First-principles data

Ag2SbCl8 (space group C2/m, no. 12)
functional: r²SCAN+rVV10
real part of the dielectric function at 633 nm: 1.2
Im(ε) at 633 nm: 2.2